Computed values

Compound	Space group	Case	Functional	Result
MgY3C	No. 221	uniaxial [110] strain of +3%	AM05	volume 24.4 Å3/atom
BaP3	C2/m	+2% biaxial strain in the (100) plane	r²SCAN50	calculated electronic band gap 3.22 eV
In3GaSe3S	Cm	at 4 GPa	HSE06+D3(BJ)	volume 24.0 Å3/atom
GePTe3	No. 148	(0001) in-plane biaxial strain of +3%, no out-of-plane cell relaxation	vdW-DF3-opt2	total energy per atom referenced to zero strain 13.61 meV per atom; half-trace of the in-plane stress tensor (compression negative) 2.351 GPa